GGA-PBEsol predicts that an Ag4Al(10-11) slab in R-3m (10.0 Å thick) has a surface energy of 1.1 J/m^2.

r²SCAN gives neutral O in an interstitial position in ordered Ga0.5Al0.5P0.5As0.5 in Pmm2 (relative to the pure elements, supercell of 32 atoms) (remark: doubtful: it includes the strain energy of another functional's geometry) a defect formation energy of -2.1 eV.

PET-OMat-S (machine-learned potential) predicts that a neutral Te self-interstitial in marcasite FeTe2 in Pnnm (iron-rich, 24 atoms/cell) has a defect formation energy of 5.7 eV.

PBEsol+D3(BJ) gives a rock-salt MgS(110) slab (20.1 Å thick) a theoretical energy gap of 1.8 eV.

GGA-PBE gives a cubic BP(110) slab (20.9 Å thick) an electron affinity of 5.1 eV.

GGA-PBE predicts that a rock-salt PbS(110) slab (6.4 Å thick) has a mean nearest-neighbour (NN) spacing of 2.921 Å, a slab thickness between the outermost nuclei of 4.010 Å and a shortest interatomic distance of 2.921 Å.

WC predicts that a ZrBeSi(11-20) slab in P63/mmc (7.4 Å thick) (remark: doubtful: it includes the strain energy of another functional's geometry) has a surface energy of 2.5 J/m^2.

MEAM (force field) predicts that a CrFe2(10-10) slab in P-3m1 (3.4 Å thick) has a surface energy of 2.7 J/m^2.